We ran r²SCAN on r²SCAN+rVV10 geometries on a C atom (in C2H2; bonded to H and C, and to Si of the surface) of reacted C2H2 (turned into C2H3O (with OH from the slab, on Si)) on (101) surface of α-cristobalite SiO2 with a single-silanol density of 4.9 nm⁻² (coverage 0.61 per nm²) (remark: other products may be lower) and found that its net Bader charge of the carbon atom in the ground state is -0.51 e, its final-state Bader charge of C, including the core-hole charge is -1.52 e and its gain in QTAIM electron population of the adsorbate due to the core hole (exaggerates the charge transfer) is 0.34.